Computed values

Tc(HF2)F4 [P-1, no. 2] by r2SCAN+rVV10 => calculated band gap E_g 0.9 eV
Rb2FeF5 [Pnma, no. 62] by r2SCAN+U => formation energy per atom -2.9 eV per atom
Fe5Pt [Cmmm, no. 65] by DFT-r2SCAN => wavelength of the dip in R(λ) 390 nm, R at the reflectance dip 49 %
Sc2GaSn3 [I4_1/amd, no. 141] by DFT-r2SCAN => 3d-projected local density of states at the Fermi level per eV per scandium atom 0.68, 4s-projected local density of states at the Fermi level per eV per gallium atom 0.072, 4p-projected local density of states at the Fermi level per eV per gallium atom 0.28, 5s-projected local density of states at the Fermi level per eV per tin atom 0.030, 5p-projected local density of states at the Fermi level per eV per tin atom 0.24